Formula; Space group; Case; Functional; Remark; Surface energy per unit area [J/m²]
CaZnO2; Pnma; (001) facet, film 16.0 angstroms in thickness; LDA; doubtful: it includes the strain energy of another functional's geometry; 1.4
L21 Ni2CuSb; -; (110) facet, film 8.3 angstroms in thickness; HSE12s+SOC; doubtful: it includes the strain energy of another functional's geometry; 1.2
Ba2P; Fd-3m; (001) facet, film 6.6 angstroms in thickness; PET-OMAD-S (machine-learned potential); -; 0.2
HfPd4Zn5; P4/mmm; (110) facet, film 6.5 angstroms in thickness; HSE; doubtful: it includes the strain energy of another functional's geometry; 1.3
Au3InSb2; I4/mmm; (100) facet, film 4.0 angstroms in thickness; r²SCAN; -; 0.4
Cs2SnCl2At2; I4/mmm; (100) surface, 13.9 Å film; PET-MAD-S 1.6 (machine-learned potential); -; 0.2
Pd2Au2Ag3; C2/m; (100) facet, film 8.8 angstroms in thickness; HSE; doubtful: it includes the strain energy of another functional's geometry; 1.2
Zr3AlN; Cmcm; (110) facet, film 6.4 angstroms in thickness; PET-OMat-S (machine-learned potential); -; 1.8
MgSn4Te5; R-3m; (11-20) facet, film 8.8 angstroms in thickness; HSE03; doubtful: it includes the strain energy of another functional's geometry; 0.2
Hf2IrCo2; P4/mbm; (100) facet, film 9.9 angstroms in thickness; PET-OMat-S (machine-learned potential); -; 2.0
ScPt2Si; Cmcm; (010) facet, film 14.6 angstroms in thickness; vdW-DF-cx; doubtful: it includes the strain energy of another functional's geometry; 2.3
Sc3BiS6; P2_1/m; (010) facet, film 7.5 angstroms in thickness; HSE; -; 0.6
Sc2ZrCo3; P4/mmm; (110) facet, film 8.8 angstroms in thickness; SevenNet-0 (machine-learned potential); -; 1.5
Ti6C3O2; C2/m; (110) facet, film 13.0 angstroms in thickness; AM05; doubtful: it includes the strain energy of another functional's geometry; 3.0
Rb3LaCl6; C2/m; (010) facet, film 8.0 angstroms in thickness; GGA-PBEsol; -; 0.1
IrAlF6; R-3; (10-10) facet, film 4.3 angstroms in thickness; PET-MAD-S 1.6 (machine-learned potential); -; 0.8
CaIr2O6; P-31m; (11-20) surface, 7.9 Å film; MACE-MPA-0 (machine-learned potential); -; 1.0
MgCu4P2; P4_2/mnm; (001) facet, film 7.4 angstroms in thickness; HSE; doubtful: it includes the strain energy of another functional's geometry; 0.8
Cs2NaCrF6; Fm-3m; (110) facet, film 9.2 angstroms in thickness; r2SCAN+rVV10; -; 0.6
Ti3TaGa2C2; P3m1; (11-20) facet, film 4.6 angstroms in thickness; GGA-PBEsol; -; 2.7
CdZnS2; Cm; (010) facet, film 9.8 angstroms in thickness; GGA-PBEsol; -; 0.5
FeCo5; Cmmm; (010) facet, film 5.3 angstroms in thickness; GGA-PBEsol; -; 3.0
Rb4PtAs2; R-3m; (11-20) facet, film 11.6 angstroms in thickness; MS-B86bl; doubtful: it includes the strain energy of another functional's geometry; 0.2
rock-salt PuSb; -; (001) facet, film 12.3 angstroms in thickness; HSE12; doubtful: it includes the strain energy of another functional's geometry; -0.8